Simulation summary

Crystal  Symmetry  System  Method  Result
ThPd₄Al₈  I4/mmm  Zn_Pd, 6.25% Zn doping  r2SCAN meta-GGA  N(E) within ~0.4 eV of EF 0.315 states/eV per atom
ScNb₃Re₂  Imm2  -  RPBE  N(E) within ~0.4 eV of EF 0.573 states/eV per atom
PtCuAl₄  P4/mmm  -  DFT (PBEsol)  N(E) within ~0.4 eV of EF 0.346 states/eV per atom
W₂Ta₂S₃Te₃Se₂  P3m1  -  r2SCAN meta-GGA  N(E) within ~0.4 eV of EF 0.458 states/eV per atom
alpha-Mg  -  -  DFT (PBEsol)  N(E) within ~0.4 eV of EF 0.370 states/eV per atom
Zr3MoC4  R-3m  B substituting for C (next to 3 Mo and 3 Zr), 6.25% B  DFT-LDA  N(E) within ~0.4 eV of EF 0.272 states/eV per atom
TaNbW₅Mo  R3m  -  LAK  N(E) within ~0.4 eV of EF 0.401 states/eV per atom
LaB6  Pm-3m  neutral La interstitial, 28-atom cell  DFT (PBEsol)  N(E) within ~0.4 eV of EF 0.230 states/eV per atom
Ba₂BiPbO₆  C2/m  -  revPBE  N(E) within ~0.4 eV of EF 0.098 states/eV per atom
Nb₃MoN₄  Pmm2  V_Nb⁰ (site 3 of 3), supercell size: 32 atoms  SCAN  N(E) within ~0.4 eV of EF 0.230 states/eV per atom
ordered W₀.₅Mo₀.₅Si₂  Cmmm  V_Si⁰ (next to 3 Mo, 5 Si and 2 W), supercell size: 48 atoms  DFT (PBE)  N(E) within ~0.4 eV of EF 0.245 states/eV per atom
KNa3In2Al2  P-4m2  Pb substituting for In (site 2 of 2), 1 in 8  DFT (PBEsol)  N(E) within ~0.4 eV of EF 0.246 states/eV per atom
HfTa2Si9C12  P31m  -  DFT (PBE)  N(E) within ~0.4 eV of EF 0.202 states/eV per atom; E_mix (ref. TaSi₃C₄ and HfSi₃C₄, both P3m1) 0.825 meV/atom
Sr₂AsH  P4/mmm  Si_As, biaxially strained by -1% in the ordered crystal's own (001) plane, 1 out of 8  DFT (PBEsol)  N(E) within ~0.4 eV of EF 0.108 states/eV per atom
TiTa₂Nb₃N₆  P3m1  Cl_N (site 5 of 6), 16.7% Cl doping  DFT-LDA  N(E) within ~0.4 eV of EF 0.368 states/eV per atom
AuCu  P-6m2  neutral H interstitial, 36-atom cell  r2SCAN meta-GGA  N(E) within ~0.4 eV of EF 0.269 states/eV per atom